Computed values

Q: What does r2SCAN+rVV10 give for SrNi2Ge2 (Fmmm)?
A: The average volume per atom is 17.6 Å^3/atom.

Q: What does DFT-PBEsol give for YAgF4 (P4/mmm)?
A: The E_f is -3.04 eV/atom.

Task: estimate the SevenNet-l3i5 (machine-learned potential) result for ordered InSb0.75P0.25 (Cm, monoclinic) (uniaxially strained by +2% along [001]) (remark: without LO-TO splitting).
Answer: highest phonon wavenumber at q = 0 (without LO–TO splitting) 281 1/cm

Task: estimate the r2SCAN+D3(BJ) result for AsF3 (Cmcm, orthorhombic).
Answer: frequency of the lowest Γ-point optical mode (negative values denote imaginary frequencies) -295.0 1/cm

Task: estimate the SOGGA result for AgNi2Zn (P4/mmm, tetragonal) (at a pressure of 6 GPa) (remark: without LO-TO splitting).
Answer: highest phonon wavenumber at q = 0 (without LO–TO splitting) 280 1/cm

Q: What does PET-OMat-S (machine-learned potential) give for InTi8 (I4/mmm, tetragonal)?
A: The single-crystal elastic constant C44 is 66.16 GPa, the Voigt-Reuss-Hill Poisson ratio ν_VRH is 0.329, the longitudinal acoustic velocity (polycrystalline average) is 5.402 km s⁻¹, the speed of sound (shear waves, polycrystal) is 2.729 km s⁻¹ and the Debye temperature from elastic wave velocities is 349.0 K.

Q: What does DFT-r2SCAN give for BiLiRb2 (Cmcm, orthorhombic) (-1% (001) biaxial strain) (remark: without LO-TO splitting)?
A: The highest phonon wavenumber at q = 0 (without LO–TO splitting) is 416 1/cm.

Task: estimate the DFT-r2SCAN result for Cs2KAc3Te6 (C2/m).
Answer: E_f -1.78 eV/atom

Q: What does DFT-PBEsol give for NiSiTi (P-62m, hexagonal)?
A: The single-crystal elastic constant C33 is 298.6 GPa, the single-crystal elastic constant C44 is 138.2 GPa, the Voigt-Reuss-Hill Poisson ratio ν_VRH is 0.263, the longitudinal acoustic velocity (polycrystalline average) is 7.513 km s⁻¹, the speed of sound (shear waves, polycrystal) is 4.261 km s⁻¹ and the Debye temperature from elastic wave velocities is 603.2 K.

Q: What does PBEsol+DMFT give for ordered SnW0.5Mo0.5Se4 (P3m1, trigonal)?
A: The maximum long-time d-shell magnetic moment in the paramagnetic phase is 0.051 μB, the largest instantaneous d-electron local moment is 1.796 μB and the quasiparticle mass renormalisation is 1.005.

Q: What does DFT-r2SCAN give for I3K2Tl (Immm, orthorhombic)?
A: The static dielectric constant is 8.5.

Task: estimate the DFT-HSE06 result for BaPt3 (R-3m, rhombohedral) (remark: without LO-TO splitting).
Answer: highest phonon wavenumber at q = 0 (without LO–TO splitting) 158 1/cm

Task: estimate the DFT-PBEsol result for Hf2MnRu (Fm-3m, cubic) (lattice fixed to that of Ta2MnRu).
Answer: magnetization M 0.06 Bohr magnetons per atom

Task: estimate the r2SCAN+D3(BJ) result for SiO2 (P-3m1) (remark: doubtful).
Answer: lattice parameter c 4.546 Å

Q: What does DFT-PBEsol give for ordered Mg0.8Zn0.2S0.8Te0.2 (Imm2, orthorhombic)?
A: The frequency of the lowest Γ-point optical mode (negative values denote imaginary frequencies) is 40.62 1/cm, the ⟨ε∞⟩ is 4.913 and the long-wavelength refractive index n∞ averaged over polarisation directions is 2.216.

Task: estimate the DFT-r2SCAN result for Ga2Al2N3As (P3m1) (at 20 GPa).
Answer: average volume per atom 11.8 Å^3/atom